First-principles data

When TiNiRuZn (Pmmm) is calculated with r2SCAN, the B_0 is 198 GPa.

We ran r2SCAN on In4SrBa3 (P4/mmm) and found that its B_0 is 24 GPa.

When Zr4PTe4 (C2/m) is calculated with r2SCAN+rVV10, the B_0 is 61 GPa.

When CrKF3 (C2/m) is calculated with r2SCAN+U, the B_0 is 55 GPa.

When VSiO3 (C2/c) is calculated with r2SCAN+U, the B_0 is 148 GPa.

We ran r2SCAN on Sn4Fe2La3 (C2/m) and found that its B_0 is 64 GPa.

When Rh6CaSi3As (P-6m2) is calculated with r2SCAN, the B_0 is 200 GPa.

We ran r2SCAN on ScNi4Si2 (P42/mnm) and found that its B_0 is 180 GPa.

We ran r2SCAN+rVV10 on Sr4GeP4 (P4_2/nmc) and found that its B_0 is 52 GPa.

When SnAlHf4N2 (P-6m2) is calculated with r2SCAN, the B_0 is 165 GPa.

When GaZn3Pt4Sr2 (P-4m2) is calculated with r2SCAN, the B_0 is 102 GPa.

When Sn2Sr3As4 (P2_1/c) is calculated with r2SCAN+rVV10, the B_0 is 44 GPa.